1. cubic SrZrO3(110) on cubic GaAs(110): r2SCAN+rVV10 separation work 1.36 J/m2, minimum atom–atom distance between film and substrate 1.89 angstrom, interface dipole -0.981 eV